At the DFT-r2SCAN level, a P substitutional on S (P_{S}) in monoclinic Fe1 S1 Se1 [No. 14] (on 1 of 8 sublattice sites) shows a net spin magnetic moment per cell of 1 μB and a largest single-site spin moment (m_max) of 0.599 μB.
At the r²SCAN+rVV10 level, a neutral O self-interstitial (O_{i}) in cubic Co1 Nb1 O6 Sr2 [No. 225] (40-atom supercell, referenced to the pure elements) shows an E_form of 1.94 eV.
According to DFT-PBEsol, HfFeCoGa [F-43m] has a DOS within ~0.4 eV of EF of 0.471 states/eV per atom.
At the mBEEF level, a nanosheet of monoclinic Se3 Sn2 Te1 [No. 6] (2 layers thick) (remark: doubtful) shows a conduction band minimum below the vacuum level of 5.79 eV.